First-principles data

When NaICl₆ in R3̄, rhombohedral is calculated with PBEsol+SOC, the ΔE_f is -0.65 eV atom⁻¹.

We ran PBEsol on Li₅In₄ in P3̄m1, trigonal and found that its ΔE_f is -0.33 eV atom⁻¹.

We ran PBEsol on ZnAu2Al in P63/mmc and found that its ΔE_f is -0.26 eV atom⁻¹.

We ran r2SCAN+SOC on Pb7Ge4Si in P3m1 and found that its ΔE_f is 0.29 eV atom⁻¹.

When Cs₂RuZnC₆N₆ in Fm3̄m, cubic is calculated with HSE06, the ΔE_f is -0.24 eV atom⁻¹.

When CaZnSi in P63/mmc is calculated with LDA, the ΔE_f is -0.50 eV atom⁻¹.

We ran PBEsol on Ca₂Co₂Ge₂C in C2/m, monoclinic and found that its ΔE_f is -0.46 eV atom⁻¹.

When In₂GaN₃ in Pm, monoclinic is calculated with PBEsol, the ΔE_f is -0.14 eV atom⁻¹.